First-principles data

Crystal, Case, Method, Remark, Result
a free-standing (111) film of 3 cation layers cut from polar orthorhombic (Pca21) HfO2, "polar axis c, with 4 × (O replaced by 2 F) on each face per 45 Å² cell", HSE06 on r2SCAN+rVV10 geometries, not checked against measurements; includes the effect of the field from its faces' net charge; it may have no barrier to the lower form; only metastable, "excess energy normalised to surface area, averaged over both sides, taking the crystal and free HF and H2O at 0 K as zero -0.771 J/m²; energy with respect to the bulk monoclinic (P21/c) phase and isolated HF and H2O molecules at 0 K -287.6 meV per cation; formation energy of the F-substituted slab from the clean slab and HF with loss of H2O, per O replaced by 2 F (negative if favourable) -1.441 eV"
"Al_6 cluster on α-cristobalite SiO2(101) (2.4 OSiMe3/nm², 2.4 OH/nm²)", "most stable configuration found, no reaction with the surface", rev-vdW-DF2, the same calculation in r2SCAN+rVV10 missed its lab check; may include a change of the surface itself; an atom lies within the surface; rests on an intact structure that is metastable against reacting with the surface, "excess energy per atom relative to the bulk metal 1.37 eV; per-atom atomisation energy of the adsorbed cluster into gas-phase atoms, leaving the clean slab 1.97 eV; splitting energy into 4-atom + 2-atom adsorbed clusters 2.88 eV; splitting energy into 3-atom + 3-atom adsorbed clusters 3.04 eV"